Simulation summary

tetragonal Zr2Si2TeSe [P4mm] was studied in PET-OMat-S (machine-learned potential), where its elastic stiffness coefficient c44 equals 40.92 GPa, its ν (Hill average) equals 0.172, its longitudinal wave speed c_L in a polycrystal equals 4.343 km/s, its shear sound speed (polycrystalline) equals 2.735 km/s and its Debye temperature from elastic constants equals 325.6 K.